Q: What does MACE-MPA-0 (machine-learned potential) give for the (0001) face of 1T-Li₂MnO₂ (15.7 Å thick film)?
A: The surface energy γ is 0.47 J/m².

Task: estimate the PET-OMAD-S (machine-learned potential) result for the (010) face of ordered HgS₀.₅Se₀.₅ (#8) (8.5 Å thick film).
Answer: surface energy γ 0.16 J/m²